Calculated properties

[r2SCAN-D4//ωB97X-D3(BJ)] electron-induced heterolytic cleavage BiF3 → BiF2⁺ + F⁻ in the gas phase (remark: not checked against measurements): thermochemical threshold at 0 K = 9.90 eV
[LAK on r2SCAN geometries] amorphous mixed oxide of indium, gallium and zinc in the atomic proportions 1:1:2, O atom (bonded to 1 In, 1 Ga and 1 Zn; to 1 In, 1 Ga and 2 Zn without the defect; 2.88 Å from the defect) at an O vacancy holding one H (charge +1; as H on metal; the missing O was bonded to 1 In and 2 Zn; nearest metals Zn at 1.8 Å, In at 2.0 Å, Zn at 2.8 Å, Zn at 2.9 Å and Zn at 3.0 Å) (remark: such values missed their lab check; a learned potential made the glass): ¹⁷O quadrupole coupling constant (C_Q) = 5.02 MHz
[PBE0-D3(BJ)//ωB97X-D3(BJ)] electron-induced loss of a singly charged fluorine cation from gas-phase SnF4(NH3) leaving neutral SnF3(NH3) and 2 free electrons (remark: not checked against measurements): thermochemical threshold at 0 K = 22.04 eV
[LDA] bilayer of H-MoSTe (S-Mo-Te from the bottom) on MoSe2 sliding from AbA BaB to AbA CbC stacking, stacking sequence read from the bottom up, capital letters denote anions, lattice-matched by strain (remark: not checked against measurements; the LDA lacks long-range dispersion): AbA BaB interlayer binding energy = 13.56 meV/Å²
[scalar-relativistic CCSD(T)] two-atom system of uncharged Nb and Os in free space, lowest-lying state found, measured from the free-atom dissociation limit (remark: not checked against measurements; lacks spin-orbit coupling, which matters here): interatomic potential at 1.1 Å = 131.9 eV, interatomic potential at 1.2 Å = 77.17 eV, interatomic potential at 1.3 Å = 43.44 eV, interatomic potential at 1.4 Å = 22.63 eV, interatomic potential at 1.5 Å = 9.937 eV, interatomic potential at 1.6 Å = 2.351 eV
[r²SCAN] tetragonal (P42/nmc) Hf0.5Zr0.5O2 with Ga on 6.25% of the cation sites and compensating vacancies on 1.56% of the O sites, clamped to the polar phase's (111) plane at -1% biaxial strain, in its own lowest orientation, one quasi-random Hf15Zr15Ga2O63 cell (remark: the same calculation in r2SCAN+rVV10 missed its lab check; the tetragonal cell is distorted, and is tetragonal only on average): energy relative to the polar orthorhombic Pca2_1 film = 5.7 meV per formula unit
[transition-state theory on r2SCAN+rVV10] Si(100)-(2×1):H with one H per dimer atom, reaction Si-H* + HfCp(NMe2)3 → Si-Hf(C5H5)(NMe2)2* + HNMe2 (HfCp(NMe2)3 = (cyclopentadienyl)tris(dimethylamido)hafnium), 10 Pa gas pressure, 1.18 nm² cell (remark: this method missed its lab check on sticking probabilities): Arrhenius Ea of the reaction from the adsorbed state at 250 °C = 0.58 eV, log₁₀ of the Arrhenius prefactor for the surface reaction starting from the adsorbed state, in s⁻¹, at 250 °C = 12.8, log10 of the rate constant from the adsorbed state in s⁻¹ at 250 °C = 7.3, log10 of the back-reaction rate constant in s⁻¹ at 250 °C = 12.2, decadic logarithm of the reaction probability per incident molecule at 250 °C = -6.3
[r2SCAN+rVV10] densified amorphous SiO2, reaction Si-O + HF → Si-F + H-O of one molecule with one Si-O bond, at one 1.63 Å bond picked as typical, with the attacked Si bonded to 4 O, and the leaving O to 2 Si at an angle of 131° to the bond, with the molecule beside it, before it reacts (remark: the glass is a bond-switching model): Si–O distance (attacked atom to leaving atom) = 1.63 angstrom, distance between the attacked Si and the F of the molecule = 5.15 angstrom, distance of the transferred hydrogen atom from the molecule's fluorine atom = 0.95 angstrom, distance between the leaving O and the transferred H = 6.09 angstrom
[r²SCAN] L12 Al3Sc(111) / about 10 Å of melt-quenched TaN / L12 Al3Sc(111) junction, the lowest in energy of 3 small samples, listed from the bottom up, close-packed rows parallel, the two leads twinned (remark: a learned potential made the glass; the film has reacted with the leads): ⟨q_Bader⟩ of interlayer N = -1.85 e, ⟨q_Bader⟩ of interlayer Ta = 1.40 e
[RPBE + Boltzmann transport] 9R Li (R-3m): electron-phonon resistivity at 295 K along [100] = 9.65 micro-ohm cm, ρph along the c axis at 295 K = 9.15 micro-ohm cm, orientationally averaged phonon-limited resistivity at 295 K = 9.48 micro-ohm cm
[rev-vdW-DF2] Si2H6* on Ni–Si-terminated NiSi(111) with 1.9 preadsorbed Cp groups per nm², surface cell area 1.54 nm² (remark: this method missed its lab check on clean surfaces): binding energy to the surface (negative if bound) = -0.47 eV
[HSE06+rVV10 on r2SCAN+rVV10 geometries] one Zr atom on a free-standing 1H-WS2 monolayer with a top-bottom S vacancy pair at the closest possible separation (remark: the same calculation in r2SCAN+rVV10 missed its lab check): adsorption energy at the most stable site, relative to the isolated atom (positive = bound) = 6.24 eV, penetration transition-state energy vs. free atom = -1.50 eV, ΔE at the most stable site, relative to an adatom on the defect-free sheet = -3.90 eV, energy relative to an adatom on the pristine sheet at the transition state for passing through = 0.84 eV
[r2SCAN with a full core hole] amorphous mixed oxide of indium, gallium and zinc in the atomic proportions 1:1:4, O atom (neighbours Ga at 1.87 Å (which has 4 O), Zn at 2.04 Å (4 O), In at 2.18 Å (5 O), Zn at 2.23 Å (5 O)), non-defective cell, melt-quench realization 3, spectrum broadened by 1 eV, photon energies calibrated using the experimental ZnO peak (remark: such values missed their lab check; a learned potential made the glass): O K-edge absorption onset at a cross section of 0.25 Mb = 532.31 eV, center of gravity of the O K-edge absorption from 528 to 548 eV = 538.64 eV, position of the 1st of 4 absorption peaks at the O K edge = 534.4 eV, energy position of oxygen K-edge XANES peak 2 of 4 = 536.3 eV, energy of the 3rd of 4 peaks in the O K-edge XAS spectrum = 541.6 eV, O K-edge NEXAFS peak position (4th of 4) = 545.2 eV
[rev-vdW-DF2] cyclic CH2CH2CH2CHCH2CH2CHCH adsorbed on the Ru(0001) surface (remark: this method missed its lab check): formation energy (reference species: CH4(g), H2(g)) = 5.53 eV
[r2SCAN on r2SCAN+rVV10 geometries] vitreous Ta2O5, reaction Ta-O + HF → Ta-F + H-O of one molecule with one Ta-O bond, attack at the Ta of one TaO6 unit, 1.9 Å bond taken as typical, leaving O shared by 3 Ta at 125° and 140° to this bond (remark: the same calculation in r2SCAN+rVV10 missed its lab check on reaction energies; a learned potential made the glass; the search is unsure in glasses with a metal; the molecule splits at another bond first; the attacked bond doesn't fully break): reaction energy relative to the gas-phase molecule and the pristine glass (negative = exothermic) = 0.63 eV
[scalar-relativistic CCSD(T)] two-atom system of uncharged Mn and Au in free space, energy: CM frame, scattering: classical, potential: repulsive part, state: lowest found (remark: not checked against measurements): σMT(E = 100 eV) = 4.46 Å²
[rev-vdW-DF2] solid Ga(C7H13N2)(Me)2 (C7H13N2 has SMILES CN=C(C)C=C(C)[N-]C), molecular crystal, space group Pmmn, 2 formula units per primitive cell, hypothetical packing copied from the Al analogue (remark: this method missed its lab check on differences between like compounds; this functional's sublimation energies depend on the pseudopotentials): static energy of sublimation ΔE_sub, phonons and molecular vibrations excluded = 102.0 kJ/mol, heat of sublimation at 298 K = 96.8 kJ/mol, intermolecular cohesive energy (molecules fixed in their crystal conformation) = 103.6 kJ/mol, energy change on relaxing an isolated molecule from its crystal geometry = -1.6 kJ/mol
[RPBE//rev-vdW-DF2] CHNH(a) → CH(a) + NH(a) at the Al-terminated RuAl(100) surface: activation barrier relative to the adsorbed reactant = 1.54 eV
[PBE0-D3(BJ)] gas-phase reaction Ge(iPr)4 → Ge(iPr)3 + iPr: length of the Ge-C bond to the dissociating ligand before dissociation = 1.983 angstrom, total Wiberg-Mayer bond order to the dissociating ligand = 0.87, relaxed force constant of the breaking bond = 226 N/m, q_Bader(LG), reactant (LG = leaving group) = -0.38 e, electronic dissociation energy with fragments kept at their geometries in the reactant = 340 kJ/mol
[a collision-limit estimate on PBE0-D3(BJ)] gas-phase reaction GaH3(NH2Me) → GaH3 + MeNH2 (remark: not checked against measurements): log10 of the upper-bound first-order rate constant (s⁻¹) in the high-pressure limit at 200 °C = 6.2, log10 of the upper-bound first-order rate constant (s⁻¹) in the high-pressure limit at 300 °C = 8.1, log10 of the upper-bound first-order rate constant (s⁻¹) in the high-pressure limit at 400 °C = 9.4
[PBEsol (partly with r2SCAN force constants) + T-matrix and Boltzmann transport] zinc-blende aluminium phosphide (F-43m, no. 216), Al vacancy, charge state -3, free-carrier scattering neglected (remark: the same calculation in r2SCAN missed its lab check on dopants that give free carriers; the defect's scattering is probably a little low; the change in the bonds probably reaches beyond the atoms calculated; a lower structure may have been missed; this charge state may not be the stable one): lattice thermal conductivity at room temperature for a defect concentration of 1 × 10¹⁷ cm⁻³ = 82.4 W/m·K, κL at room temperature with 1 × 10¹⁸ defects/cm³ = 80.3 W/m·K, phononic thermal conductivity at room temperature with 1 × 10¹⁹ defects per cubic centimetre = 67.2 W/m·K, κ_latt(300 K) at a defect concentration of 1×10²⁰ cm⁻³ = 35.5 W/m·K, lattice thermal conductivity at room temperature for a defect concentration of 1 × 10²¹ cm⁻³ = 12.5 W/m·K
[r²SCAN] Si-substituted Hf0.5Zr0.5O2 (monoclinic, P21/c) with a Si cation fraction of 6.25%, epitaxial constraint: polar phase (111), biaxial strain -2%, orientation of lowest energy for this phase, 1 SQS, Hf15Zr15Si2O64 (remark: not checked against measurements; the monoclinic phase is strongly distorted): orientationally averaged static dielectric constant, clamped cell = 22.0, low-frequency clamped dielectric constant normal to the film, long axis at about 55° and twofold axis at about 55° to the normal, normal within its acute angle = 20.3, orientationally averaged ε∞ = 4.62, smallest eigenvalue of the static εr tensor at zero strain change = 16.0, intermediate principal value of the clamped static dielectric tensor = 21.9, largest eigenvalue of the static dielectric tensor at fixed strain = 28.2
[DD-r2SCAN] m-hafnium dioxide, Se_O, O site type: 3 × Hf at mean 2.08 Å, spin polarization 0 μB at q = +4 and 1 μB at q = +3, metastable minimum used for q = +4 (remark: it has rearranged away from the named sites; one charge is never the lowest (negative U)): offset ΔQ of the potential energy curve minima for charge states +4 and +3 = 4.96 amu^½ Å, ΔR_max between charge states +4 and +3 = 0.50 angstrom
[RPBE on rescaled r2SCAN geometries] NiAl (nickel monoaluminide) (Pm-3m, no. 221), Cl_i, p(Cl2) = 1 bar, compound formation neglected (remark: not checked against measurements; the small cell strains the interstitial, raising its energy): base-10 logarithm of the solid solubility of chlorine at 100 °C in atoms per matrix atom = -78.6, base-10 logarithm of the solid solubility of chlorine at 400 °C in atoms per matrix atom = -45.5, base-10 logarithm of the solid solubility of chlorine at 800 °C in atoms per matrix atom = -30.0
[LAK on r2SCAN geometries] InGaZnO4 in a low-density amorphous state at 5.24 g/cm³, Zn atom (bonded to 4 O; 2.52 Å from the defect) at interstitial H (charge -1; as a hydroxyl; nearest metals Ga at 2.4 Å, Zn at 2.5 Å, Ga at 3.1 Å, Ga at 3.6 Å and Zn at 3.6 Å) (remark: such values missed their lab check; a learned potential made the glass; it may ionize in a larger cell; metals trap two of the electrons, and in HSE06 such forms are almost never as stable as charge +1; includes a lasting rearrangement of the glass): ⁶⁷Zn quadrupolar coupling constant C_Q = 20.4 MHz
[HSE06 on r2SCAN+rVV10 geometries] perovskite-type SrTiO3 in which tin replaces 4 of the titanium atoms in 8 formula units, one quasi-random cell, stress-free, space group Cc (remark: not checked against measurements): theoretical energy gap = 4.33 eV
[HSE] beta-trisilicon tetranitride, Pd_Si, lowest-energy structure taken separately for each charge (remark: the spin is unsure; the supercell may bias an open shell's anisotropy; not checked against measurements): lowest eigenvalue of the elastic dipole tensor in charge state -1, with the Fermi level at the VBM (positive for lattice expansion) = 14.1 eV, middle of the three eigenvalues of the elastic dipole P, charge state q = -1, Fermi level pinned at the VBM, P > 0 for expansion = 21.1 eV, elastic dipole tensor, max. principal value (q = -1, EF at VBM, > 0 for expansion) = 21.4 eV
[r²SCAN] Ba-doped polar orthorhombic HfO2 (Pca2₁) with Ba on 3.12% of cation sites and charge-compensating vacancies on 1.56% of O sites, -3% biaxially strained (111) film, disorder represented by a single Hf31BaO63 SQS, concerted polarization flip via Pbcm as the oxygens pass between cations from one side of their plane to the other (remark: not checked against measurements): energy barrier for polarization reversal = 136.0 meV per formula unit, ΔE between final and initial polarization states, E_final − E_initial, with dopants kept on their original sites = -8.8 meV per formula unit, spontaneous polarization Ps (half the switched charge along c) = 63.4 μC/cm2
[BEEF-vdW on rev-vdW-DF2 geometries] bare Cu(111) substrate, ordered monolayer of the carboxylic acid C13H26O2 (R-COOH → RCOO* + ½ H2, R = dodecyl), 5.21 × 10¹⁴ molecules/cm², 2 per cell (remark: this kind of calculation missed its lab check; such changes were mostly too negative): work-function modification Δϕ due to the coating = -0.86 eV
[r2SCAN+rVV10] AlN(10-10), bare before modification, with each of 6.5 N per nm² replaced by 3 F, 0.93 nm² surface cell (remark: a rebuilt layer, which a real surface needn't reach): valence-band maximum (VBM) of the upper half-slab on the absolute vacuum scale = -7.00 eV, lowest unoccupied eigenvalue of the upper half of the slab, aligned to the vacuum level = -2.94 eV
[HSE06 (relaxed in HSE06)] O-site Cl dopant in amorphous InGaZnO (In/Ga/Zn = 4/1/1), oxygen site, original nearest neighbors: Zn 2.02 Å, In 2.16 Å, In 2.16 Å, In 2.39 Å (remark: a learned potential made the glass; not checked against measurements; one site in one model): (1+/1-) thermodynamic transition level below the conduction band edge = -0.89 eV
[optB86b-vdW on r2SCAN geometries] TiN (titanium mononitride) (Fm-3m, no. 225), Si_N, rich limits from the elemental reference phases or the onset of spontaneous vacancy formation, neglecting secondary compound phases (remark: not checked against measurements): solution energy of Si under Ti-rich conditions, relative to bulk Si = 3.85 eV, solution energy of Si under N-rich conditions, relative to bulk Si = 6.36 eV